Relaxed structures from a DFT study of Li on Ga's site at the threading edge (a-type) dislocation in GaN (P63mc)

They can include metastable forms and reference structures, such as a clean host or a free molecule. Learned potentials proposed many of the starting structures, and made any amorphous part.

The defect in the dipole's cell (Ga339LiN340), relaxed in r2SCAN:
680
Lattice="27.1054 0 -0.0001 1.511 27.6512 -0.0001 0 0 10.3674" pbc="T T T"
Ga 16.186 1.618 0.001
Ga 19.52 1.559 0.001
Ga 22.862 1.608 0.001
Ga 12.817 1.773 0.001
Ga 26.25 1.757 0.001
Ga 2.557 1.937 0.001
Ga 9.425 1.95 0.001
Ga 4.121 4.739 0
Ga 7.866 4.758 0.001
Ga 11.898 10.137 -0.001
Ga 10.53 13.128 0
Ga 7.514 13.29 0
Ga 15.092 15.663 0.001
Ga 26.966 15.766 0
Ga 12.085 15.865 0.003
Ga 2.89 15.975 0.002
Ga 9.048 16.017 0.004
Ga 5.967 16.058 0.002
Ga 19.666 17.993 0.023
Ga 22.399 18.017 0.023
Ga 16.743 18.405 0.01
Ga 25.318 18.467 0.01
Ga 13.706 18.606 0.006
Ga 1.265 18.684 0.006
Ga 10.627 18.748 0.005
Ga 4.374 18.797 0.004
Ga 7.507 18.817 0.004
Ga 18.83 21.148 0.029
Ga 23.232 21.172 0.029
Ga 15.577 21.292 0.006
Ga 26.499 21.339 0.006
Ga 12.343 21.45 0.002
Ga 2.652 21.491 0.002
Ga 9.119 21.543 0.002
Ga 5.891 21.558 0.002
Ga 21.032 23.719 0.026
Ga 17.521 23.912 0.016
Ga 24.551 23.932 0.017
Ga 14.141 24.082 0.006
Ga 27.951 24.106 0.006
Ga 4.198 24.245 0.003
Ga 10.808 24.229 0.003
Ga 7.507 24.286 0.002
Ga 19.343 26.503 0.006
Ga 22.721 26.505 0.006
Ga 15.937 26.668 0.006
Ga 26.143 26.672 0.006
Ga 2.445 26.845 0.004
Ga 12.552 26.842 0.004
Ga 5.836 26.995 0.001
Ga 9.175 26.994 0.001
N 19.523 7.001 1.949
N 22.735 7.022 1.949
N 17.974 9.806 1.939
N 21.077 9.767 1.933
N 24.173 9.849 1.937
N 14.905 9.956 1.943
N 11.877 10.15 1.945
N 27.211 10.054 1.938
N 3.035 10.38 1.923
N 8.942 10.423 1.925
N 5.988 10.655 1.901
N 19.523 12.548 1.918
N 22.576 12.569 1.917
N 16.502 12.704 1.93
N 25.582 12.775 1.927
N 13.509 12.921 1.943
N 1.434 13.072 1.935
N 10.533 13.142 1.939
N 4.437 13.298 1.93
N 7.526 13.319 1.931
N 21.036 15.292 1.943
N 18.042 15.431 1.919
N 24.027 15.475 1.918
N 15.082 15.692 1.944
N 26.974 15.79 1.94
N 12.088 15.886 1.945
N 2.885 15.996 1.941
N 9.058 16.037 1.943
N 5.969 16.074 1.942
N 19.573 18.118 1.917
N 22.486 18.136 1.916
N 16.698 18.447 1.944
N 25.358 18.505 1.942
N 13.689 18.627 1.947
N 1.28 18.701 1.946
N 4.38 18.805 1.948
N 7.51 18.825 1.948
N 10.625 18.761 1.948
N 18.598 21.16 1.942
N 23.456 21.181 1.942
N 19.52 1.531 1.966
N 16.19 1.588 1.967
N 22.858 1.573 1.967
N 12.817 1.746 1.966
N 26.252 1.724 1.966
N 2.561 1.909 1.968
N 9.421 1.926 1.969
N 5.995 2.088 1.975
N 17.879 4.275 1.959
N 21.165 4.26 1.958
N 24.475 4.331 1.959
N 14.583 4.371 1.961
N 0.733 4.493 1.963
N 11.241 4.537 1.964
N 4.169 4.708 1.972
N 7.817 4.729 1.973
N 16.32 7.07 1.952
N 25.958 7.14 1.951
N 13.119 7.215 1.954
N 2.094 7.362 1.95
N 9.891 7.417 1.953
N 5.211 7.8 1.951
N 6.78 7.811 1.952
N 15.502 21.303 1.955
N 26.569 21.345 1.954
N 2.673 21.486 1.955
N 9.116 21.539 1.956
N 12.321 21.45 1.955
N 5.897 21.553 1.956
N 21.031 23.646 1.997
N 17.518 23.889 1.979
N 24.553 23.904 1.978
N 14.14 24.064 1.966
N 27.953 24.083 1.966
N 4.197 24.224 1.964
N 10.81 24.212 1.964
N 7.508 24.269 1.963
N 19.35 26.464 1.976
N 22.714 26.463 1.976
N 15.941 26.638 1.97
N 26.14 26.636 1.97
N 2.443 26.813 1.967
N 12.555 26.815 1.967
N 5.831 26.967 1.969
N 9.18 26.968 1.969
Ga 19.544 14.38 2.545
Ga 22.541 14.401 2.545
Ga 21.037 17.034 2.549
Ga 19.912 19.919 2.495
Ga 22.145 19.937 2.494
Ga 17.849 0.682 2.595
Ga 21.193 0.681 2.594
Ga 14.47 0.832 2.595
Ga 24.587 0.828 2.595
Ga 0.89 1.003 2.595
Ga 11.083 1.007 2.595
Ga 4.309 1.173 2.592
Ga 7.68 1.175 2.592
Ga 16.215 3.443 2.592
Ga 19.52 3.385 2.592
Ga 22.832 3.426 2.591
Ga 12.879 3.592 2.593
Ga 26.187 3.567 2.592
Ga 2.484 3.754 2.596
Ga 9.498 3.773 2.597
Ga 5.995 3.97 2.597
Ga 17.908 6.125 2.589
Ga 21.135 6.108 2.588
Ga 14.685 6.22 2.59
Ga 24.374 6.178 2.588
Ga 0.529 6.334 2.589
Ga 11.449 6.382 2.59
Ga 3.818 6.536 2.591
Ga 8.174 6.558 2.593
Ga 19.52 8.848 2.585
Ga 16.403 8.917 2.59
Ga 22.649 8.868 2.585
Ga 25.755 8.981 2.59
Ga 13.325 9.062 2.593
Ga 1.698 9.191 2.594
Ga 10.292 9.252 2.596
Ga 4.609 9.558 2.589
Ga 7.377 9.575 2.589
Ga 17.987 11.648 2.577
Ga 21.057 11.608 2.567
Ga 24.123 11.69 2.576
Ga 14.951 11.802 2.588
Ga 27.144 11.899 2.585
Ga 11.949 12.002 2.592
Ga 3.003 12.201 2.59
Ga 8.974 12.245 2.592
Ga 5.986 12.411 2.592
Ga 16.509 14.534 2.578
Ga 25.571 14.602 2.576
Ga 13.529 14.767 2.591
Ga 1.433 14.9 2.59
Ga 10.531 14.972 2.593
Ga 4.444 15.101 2.594
Ga 7.507 15.122 2.595
Ga 18.06 17.227 2.576
Ga 24.011 17.27 2.576
Ga 15.134 17.528 2.591
Ga 26.934 17.616 2.591
Ga 12.118 17.719 2.593
Ga 2.858 17.814 2.594
Ga 5.951 17.892 2.594
Ga 9.053 17.858 2.594
Ga 16.987 20.258 2.596
Ga 25.078 20.309 2.596
Ga 13.862 20.453 2.588
Ga 28.22 20.518 2.589
Ga 4.306 20.629 2.591
Ga 10.694 20.589 2.591
Ga 7.504 20.651 2.592
Ga 19.163 22.924 2.604
Ga 22.903 22.943 2.605
Ga 15.763 23.125 2.59
Ga 26.317 23.162 2.591
Ga 2.562 23.314 2.592
Ga 12.434 23.281 2.591
Ga 5.865 23.385 2.592
Ga 9.145 23.373 2.592
Ga 21.031 25.559 2.597
Ga 17.598 25.727 2.598
Ga 24.473 25.739 2.599
Ga 14.205 25.9 2.595
Ga 27.887 25.916 2.595
Ga 4.169 26.064 2.593
Ga 7.506 26.113 2.593
Ga 10.836 26.054 2.593
N 17.91 6.123 4.542
N 21.128 6.109 4.541
N 14.707 6.216 4.543
N 24.351 6.177 4.541
N 0.45 6.322 4.539
N 11.532 6.366 4.541
N 3.563 6.492 4.521
N 8.437 6.513 4.522
N 19.514 8.835 4.529
N 16.4 8.902 4.534
N 22.645 8.855 4.528
N 13.34 9.044 4.536
N 25.745 8.965 4.53
N 1.663 9.168 4.529
N 10.333 9.227 4.533
N 4.538 9.543 4.502
N 7.453 9.56 4.503
N 17.963 11.622 4.517
N 21.056 11.582 4.508
N 24.145 11.664 4.515
N 14.937 11.783 4.531
N 27.158 11.882 4.527
N 11.943 11.982 4.536
N 3.002 12.197 4.522
N 8.979 12.24 4.525
N 5.988 12.377 4.513
N 19.489 14.332 4.501
N 22.599 14.354 4.5
N 16.489 14.525 4.519
N 25.594 14.595 4.518
N 13.518 14.751 4.537
N 1.443 14.894 4.531
N 10.524 14.963 4.535
N 4.451 15.088 4.529
N 7.5 15.109 4.53
N 21.039 17.015 4.491
N 18.084 17.244 4.511
N 23.991 17.288 4.511
N 15.153 17.523 4.538
N 26.916 17.617 4.536
N 12.124 17.714 4.541
N 2.852 17.811 4.538
N 5.947 17.89 4.539
N 9.051 17.852 4.54
N 20.25 19.859 4.548
N 21.81 19.871 4.548
N 28.169 20.526 4.549
N 4.29 20.637 4.548
N 10.708 20.593 4.549
N 7.503 20.658 4.548
N 17.845 0.698 4.562
N 21.195 0.699 4.562
N 14.471 0.85 4.559
N 24.585 0.851 4.559
N 0.888 1.029 4.559
N 11.085 1.028 4.56
N 4.314 1.204 4.563
N 7.676 1.204 4.564
N 19.518 3.395 4.553
N 22.83 3.44 4.552
N 16.215 3.453 4.553
N 12.887 3.603 4.554
N 26.179 3.583 4.553
N 2.472 3.765 4.561
N 9.512 3.781 4.561
N 5.996 4.027 4.574
N 17.151 20.261 4.56
N 24.917 20.314 4.559
N 13.914 20.456 4.55
N 19.213 22.938 4.578
N 22.854 22.958 4.577
N 15.788 23.134 4.56
N 26.293 23.176 4.559
N 2.552 23.332 4.556
N 12.443 23.295 4.556
N 5.862 23.401 4.554
N 9.146 23.387 4.554
N 21.031 25.582 4.574
N 17.606 25.739 4.567
N 24.465 25.755 4.566
N 14.209 25.92 4.56
N 27.882 25.94 4.56
N 4.17 26.091 4.559
N 7.506 26.133 4.558
N 10.834 26.077 4.559
Ga 4.883 7.719 5.085
Ga 7.11 7.735 5.087
Ga 21.038 15.23 5.142
Ga 19.653 18.08 5.146
Ga 22.411 18.099 5.146
Ga 16.187 1.618 5.185
Ga 19.52 1.559 5.185
Ga 22.861 1.607 5.185
Ga 12.818 1.772 5.185
Ga 26.249 1.756 5.185
Ga 2.557 1.937 5.184
Ga 9.426 1.95 5.184
Ga 5.995 2.124 5.181
Ga 17.88 4.296 5.181
Ga 21.163 4.283 5.181
Ga 14.59 4.389 5.18
Ga 24.467 4.356 5.179
Ga 0.712 4.511 5.177
Ga 11.262 4.55 5.178
Ga 4.121 4.739 5.184
Ga 7.866 4.757 5.185
Ga 19.522 7.014 5.177
Ga 22.72 7.036 5.176
Ga 16.333 7.078 5.178
Ga 25.911 7.147 5.176
Ga 13.167 7.215 5.178
Ga 1.945 7.356 5.178
Ga 10.043 7.406 5.179
Ga 17.975 9.807 5.177
Ga 21.074 9.772 5.172
Ga 24.164 9.85 5.177
Ga 14.914 9.947 5.18
Ga 27.191 10.047 5.18
Ga 11.897 10.136 5.183
Ga 3.009 10.379 5.178
Ga 8.969 10.421 5.179
Ga 5.989 10.579 5.168
Ga 19.521 12.534 5.166
Ga 22.577 12.556 5.165
Ga 16.504 12.69 5.177
Ga 25.58 12.762 5.175
Ga 13.507 12.899 5.182
Ga 1.437 13.059 5.18
Ga 10.529 13.128 5.184
Ga 4.448 13.269 5.183
Ga 7.514 13.29 5.184
Ga 18.063 15.4 5.166
Ga 24.008 15.444 5.165
Ga 15.088 15.66 5.183
Ga 26.97 15.763 5.182
Ga 12.085 15.865 5.187
Ga 2.89 15.975 5.186
Ga 9.048 16.017 5.188
Ga 5.967 16.058 5.187
Ga 16.741 18.41 5.182
Ga 25.32 18.472 5.182
Ga 13.707 18.606 5.187
Ga 1.264 18.684 5.187
Ga 10.627 18.748 5.188
Ga 4.374 18.797 5.188
Ga 7.507 18.817 5.188
Ga 18.875 21.107 5.176
Ga 23.185 21.13 5.175
Ga 15.581 21.292 5.174
Ga 26.495 21.339 5.174
Ga 12.343 21.449 5.184
Ga 2.651 21.49 5.184
Ga 9.119 21.543 5.186
Ga 5.891 21.558 5.186
Ga 21.031 23.711 5.194
Ga 17.528 23.899 5.192
Ga 24.544 23.918 5.192
Ga 14.143 24.081 5.187
Ga 27.949 24.105 5.187
Ga 4.197 24.244 5.186
Ga 10.809 24.229 5.186
Ga 7.507 24.285 5.186
Ga 19.344 26.501 5.188
Ga 22.72 26.503 5.188
Ga 15.939 26.665 5.189
Ga 26.141 26.669 5.189
Ga 2.444 26.845 5.187
Ga 12.552 26.842 5.187
Ga 5.836 26.995 5.185
Ga 9.176 26.994 5.185
N 19.52 1.529 7.15
N 26.25 1.722 7.149
N 17.879 4.274 7.142
N 21.165 4.259 7.142
N 24.475 4.33 7.143
N 14.584 4.37 7.145
N 0.732 4.493 7.146
N 11.241 4.536 7.148
N 19.523 7 7.132
N 22.735 7.021 7.132
N 16.32 7.071 7.135
N 25.958 7.14 7.134
N 13.119 7.215 7.138
N 2.093 7.362 7.134
N 9.892 7.417 7.137
N 5.211 7.801 7.135
N 6.78 7.811 7.136
N 17.975 9.808 7.12
N 21.077 9.762 7.115
N 24.172 9.851 7.119
N 14.906 9.957 7.128
N 27.209 10.056 7.123
N 11.878 10.151 7.128
N 3.034 10.381 7.106
N 8.943 10.424 7.109
N 5.987 10.656 7.085
N 19.529 12.538 7.091
N 22.57 12.56 7.09
N 16.509 12.707 7.118
N 25.574 12.779 7.115
N 13.513 12.922 7.127
N 1.43 13.074 7.119
N 10.535 13.142 7.123
N 4.435 13.299 7.114
N 7.526 13.32 7.115
N 21.036 15.26 7.057
N 18.059 15.427 7.091
N 24.007 15.473 7.09
N 15.095 15.692 7.126
N 26.96 15.79 7.123
N 12.094 15.887 7.129
N 2.878 15.996 7.124
N 9.059 16.037 7.126
N 5.967 16.074 7.126
N 19.616 18.081 7.078
N 22.438 18.106 7.078
N 16.721 18.445 7.125
N 25.334 18.504 7.124
N 13.699 18.628 7.13
N 1.27 18.702 7.129
N 4.376 18.805 7.131
N 7.51 18.824 7.132
N 10.629 18.761 7.132
N 18.727 21.134 7.132
N 23.336 21.157 7.131
N 15.516 21.311 7.13
N 26.558 21.354 7.129
N 2.668 21.486 7.138
N 9.118 21.539 7.14
N 12.327 21.45 7.138
N 5.896 21.552 7.14
N 14.143 24.062 7.149
N 27.95 24.081 7.149
N 4.196 24.223 7.147
N 10.811 24.211 7.147
N 7.508 24.268 7.147
N 16.191 1.586 7.151
N 22.858 1.572 7.15
N 12.818 1.744 7.15
N 2.561 1.909 7.152
N 9.422 1.926 7.153
N 5.995 2.088 7.159
N 4.169 4.709 7.156
N 7.818 4.729 7.157
N 21.031 23.644 7.176
N 17.531 23.869 7.16
N 24.541 23.885 7.16
N 19.351 26.461 7.159
N 22.714 26.461 7.159
N 15.944 26.632 7.154
N 26.137 26.63 7.153
N 2.442 26.812 7.15
N 12.556 26.814 7.151
N 5.831 26.967 7.152
N 9.181 26.968 7.152
Ga 17.848 0.681 7.778
Ga 21.194 0.68 7.778
Ga 14.471 0.829 7.779
Ga 24.585 0.825 7.778
Ga 0.889 1.002 7.779
Ga 11.084 1.007 7.779
Ga 4.309 1.173 7.776
Ga 7.68 1.175 7.776
Ga 16.215 3.442 7.776
Ga 19.52 3.384 7.775
Ga 22.832 3.425 7.775
Ga 12.88 3.591 7.776
Ga 26.187 3.566 7.776
Ga 2.484 3.753 7.78
Ga 9.498 3.773 7.78
Ga 5.995 3.97 7.781
Ga 17.907 6.124 7.773
Ga 21.135 6.108 7.772
Ga 14.685 6.22 7.774
Ga 24.375 6.177 7.772
Ga 0.529 6.334 7.773
Ga 11.449 6.382 7.774
Ga 3.817 6.536 7.775
Ga 8.174 6.559 7.777
Ga 19.52 8.846 7.77
Ga 16.404 8.918 7.775
Ga 22.649 8.866 7.77
Ga 25.754 8.982 7.775
Ga 13.326 9.063 7.778
Ga 1.697 9.192 7.778
Ga 10.293 9.252 7.78
Ga 4.609 9.559 7.773
Ga 7.377 9.576 7.773
Ga 17.991 11.646 7.777
Ga 21.057 11.598 7.765
Ga 24.118 11.688 7.776
Ga 14.955 11.803 7.775
Ga 27.141 11.901 7.773
Ga 11.952 12.003 7.776
Ga 3 12.203 7.775
Ga 8.974 12.246 7.776
Ga 5.985 12.412 7.776
Ga 19.528 14.347 7.797
Ga 22.558 14.368 7.796
Ga 16.518 14.534 7.781
Ga 25.561 14.603 7.779
Ga 13.535 14.769 7.777
Ga 1.425 14.902 7.776
Ga 10.534 14.973 7.777
Ga 4.441 15.102 7.778
Ga 7.507 15.123 7.778
Ga 21.036 16.981 7.81
Ga 18.051 17.2 7.77
Ga 24.017 17.245 7.769
Ga 15.139 17.527 7.778
Ga 26.927 17.616 7.777
Ga 12.122 17.72 7.777
Ga 2.853 17.815 7.778
Ga 5.95 17.893 7.778
Ga 9.055 17.858 7.778
Ga 16.961 20.262 7.772
Ga 25.104 20.316 7.771
Ga 13.864 20.453 7.773
Ga 28.218 20.519 7.774
Ga 4.304 20.629 7.775
Ga 10.696 20.589 7.775
Ga 7.505 20.651 7.776
Ga 19.184 22.94 7.798
Ga 22.884 22.959 7.797
Ga 15.766 23.132 7.779
Ga 26.315 23.169 7.779
Ga 2.562 23.314 7.776
Ga 12.435 23.281 7.775
Ga 5.865 23.385 7.776
Ga 9.145 23.372 7.776
Ga 21.031 25.564 7.781
Ga 17.602 25.72 7.779
Ga 24.47 25.733 7.779
Ga 14.205 25.9 7.779
Ga 27.887 25.916 7.779
Ga 4.168 26.064 7.777
Ga 7.506 26.112 7.776
Ga 10.837 26.054 7.777
Ga 19.658 19.728 7.88
Ga 22.405 19.753 7.88
N 17.845 0.699 9.745
N 21.196 0.7 9.745
N 14.47 0.851 9.742
N 24.586 0.852 9.741
N 0.888 1.029 9.743
N 11.084 1.028 9.743
N 4.314 1.204 9.747
N 7.676 1.204 9.747
N 19.518 3.394 9.736
N 22.83 3.44 9.736
N 16.215 3.453 9.737
N 12.886 3.603 9.737
N 26.18 3.583 9.736
N 2.472 3.765 9.744
N 9.511 3.781 9.745
N 17.909 6.122 9.726
N 21.128 6.106 9.725
N 14.706 6.215 9.727
N 24.351 6.176 9.724
N 0.451 6.321 9.722
N 11.532 6.367 9.725
N 3.562 6.492 9.704
N 8.437 6.514 9.706
N 19.515 8.83 9.714
N 22.644 8.85 9.713
N 16.399 8.898 9.717
N 13.341 9.045 9.72
N 25.745 8.961 9.714
N 1.661 9.17 9.713
N 10.333 9.227 9.717
N 4.538 9.544 9.685
N 7.453 9.56 9.686
N 17.968 11.61 9.71
N 21.056 11.574 9.698
N 24.14 11.652 9.708
N 14.941 11.786 9.715
N 27.153 11.885 9.712
N 11.945 11.983 9.72
N 3 12.198 9.706
N 8.979 12.24 9.709
N 5.988 12.377 9.696
N 19.468 14.309 9.66
N 22.621 14.332 9.659
N 16.487 14.536 9.712
N 25.595 14.608 9.71
N 13.517 14.754 9.72
N 1.443 14.897 9.714
N 10.523 14.964 9.718
N 4.451 15.088 9.712
N 7.5 15.109 9.714
N 21.04 17.024 9.665
N 18.076 17.244 9.689
N 23.997 17.29 9.688
N 15.152 17.528 9.72
N 26.917 17.621 9.718
N 12.124 17.715 9.724
N 2.852 17.812 9.721
N 5.947 17.89 9.722
N 9.051 17.853 9.723
N 20.248 19.892 9.695
N 21.815 19.904 9.696
N 17.155 20.26 9.721
N 24.914 20.314 9.72
N 13.916 20.457 9.732
N 28.168 20.527 9.731
N 4.289 20.638 9.731
N 10.708 20.593 9.732
N 7.503 20.658 9.731
N 15.788 23.133 9.746
N 26.293 23.175 9.746
N 2.553 23.332 9.739
N 12.442 23.295 9.74
N 5.862 23.401 9.737
N 9.146 23.387 9.738
N 17.604 25.745 9.746
N 24.467 25.761 9.746
N 14.208 25.92 9.744
N 27.882 25.94 9.743
N 4.17 26.091 9.743
N 7.506 26.133 9.741
N 10.834 26.077 9.743
N 5.996 4.027 9.757
N 19.212 22.954 9.764
N 22.856 22.974 9.763
N 21.031 25.585 9.757
Ga 4.883 7.72 10.269
Ga 7.11 7.735 10.27
Ga 19.535 12.574 10.341
Ga 22.561 12.597 10.341
Li 21.038 15.211 10.35
Ga 18.118 15.379 10.349
Ga 23.952 15.424 10.349
Ga 5.995 2.124 10.365
Ga 17.88 4.295 10.365
Ga 21.163 4.282 10.364
Ga 14.59 4.389 10.364
Ga 24.467 4.355 10.363
Ga 0.712 4.511 10.361
Ga 11.262 4.55 10.361
Ga 19.522 7.013 10.361
Ga 22.72 7.034 10.36
Ga 16.333 7.076 10.362
Ga 25.911 7.146 10.36
Ga 13.167 7.216 10.361
Ga 1.944 7.357 10.361
Ga 10.043 7.407 10.363
Ga 17.977 9.805 10.361
Ga 21.074 9.774 10.356
Ga 24.161 9.848 10.361
Ga 14.917 9.949 10.363
Ga 27.188 10.05 10.362
Ga 3.008 10.38 10.361
Ga 8.969 10.421 10.363
Ga 5.988 10.58 10.351
Ga 16.517 12.697 10.353
Ga 25.566 12.769 10.351
Ga 13.511 12.901 10.365
Ga 1.433 13.062 10.363
Ga 4.447 13.27 10.366
